Computed values

tetragonal VMgSrO4 (I4mm, No. 107) | PBE | density of states within about 0.2 eV of the Fermi energy 0.331 states/eV per atom | spin polarization near EF 83.92 % | highest spin magnetic moment among all atomic sites 0.608 μ_B